Computed values

orthorhombic Ba$_3$Ag$_9$Ga$_2$ (Immm) by DFT-r2SCAN → electrons per atom (filled shells, Ga 4p) 2.7, band centre from the Fermi level (filled shells, Ga 4p) -2.50 eV
tetragonal CaPt$_2$Si$_2$ (I4/mmm) by DFT-r2SCAN → electrons per atom (filled shells, Pt 5d) 9.1, band centre from the Fermi level (filled shells, Pt 5d) -4.34 eV, electrons per atom (filled shells, Si 3p) 3.1, band centre from the Fermi level (filled shells, Si 3p) -4.27 eV
monoclinic C$_4$H$_{14}$N$_2$O$_6$S$_2$Zn (C2/c) by r²SCAN+rVV10 → electrons per atom (filled shells, N 2p) 3.9, band centre from the valence band top (filled shells, N 2p) -7.38 eV, electrons per atom (filled shells, H 1s) 0.6, band centre from the valence band top (filled shells, H 1s) -6.08 eV, electrons per atom (filled shells, Zn 3d) 9.9, band centre from the valence band top (filled shells, Zn 3d) -4.78 eV
hexagonal Nb$_4$C$_2$AsP (P$\bar{6}$m2) by DFT-r2SCAN → electrons per atom (filled shells, Nb 4d) 4.1, band centre from the Fermi level (filled shells, Nb 4d) -3.84 eV, electrons per atom (filled shells, C 2p) 3.2, band centre from the Fermi level (filled shells, C 2p) -4.75 eV, electrons per atom (filled shells, As 4s) 1.5, band centre from the Fermi level (filled shells, As 4s) -12.00 eV
monoclinic BaPdZrSe$_3$ (P2$_1$/m) by r²SCAN+rVV10 → electrons per atom (filled shells, Ba 5p) 6.0, band centre from the Fermi level (filled shells, Ba 5p) -13.60 eV, electrons per atom (filled shells, Pd 4d) 9.3, band centre from the Fermi level (filled shells, Pd 4d) -2.58 eV, electrons per atom (filled shells, Zr 4d) 2.8, electrons per atom (filled shells, Se 4p) 4.8
hexagonal ordered ScTe$_{0.5}$Se$_{0.5}$ (P6$_3$/mmc) by DFT-r2SCAN → electrons per atom (filled shells, Se 4p) 4.7, band centre from the Fermi level (filled shells, Se 4p) -5.46 eV
tetragonal Cr$_3$Mn (P4/mmm) by DFT-r2SCAN → electrons per atom (filled shells, Cr 3d) 5.1, band centre from the Fermi level (filled shells, Cr 3d) -2.76 eV, electrons per atom (filled shells, Mn 3d) 5.6, band centre from the Fermi level (filled shells, Mn 3d) -3.59 eV
C17H15ClO5 (P-1) by r²SCAN+rVV10 → electrons per atom (filled shells, Cl 3p) 5.1, band centre from the valence band top (filled shells, Cl 3p) -3.70 eV
monoclinic PrSbO$_4$ (P2$_1$/c) by DFT-r2SCAN → electrons per atom (filled shells, O 2p) 5.0, band centre from the valence band top (filled shells, O 2p) -1.83 eV
Ru2HfAl (P4/mmm) by DFT-r2SCAN → electrons per atom (filled shells, Ru 4d) 7.5, band centre from the Fermi level (filled shells, Ru 4d) -2.08 eV, electrons per atom (filled shells, Hf 5d) 2.8, band centre from the Fermi level (filled shells, Hf 5d) -2.58 eV, electrons per atom (filled shells, Al 3p) 2.1, band centre from the Fermi level (filled shells, Al 3p) -3.33 eV
monoclinic Ba$_4$In$_2$O (P2$_1$/m) by DFT-r2SCAN → electrons per atom (filled shells, O 2p) 5.2, band centre from the Fermi level (filled shells, O 2p) -3.87 eV
RbKPuCl6 (Cc) by r²SCAN+U → electrons per atom (filled shells, Rb 4p) 6.0, band centre from the valence band top (filled shells, Rb 4p) -8.69 eV, electrons per atom (filled shells, K 3p) 6.0, band centre from the valence band top (filled shells, K 3p) -11.78 eV, electrons per atom (filled shells, Pu 6d) 2.3, electrons per atom (filled shells, Pu 5f) 4.8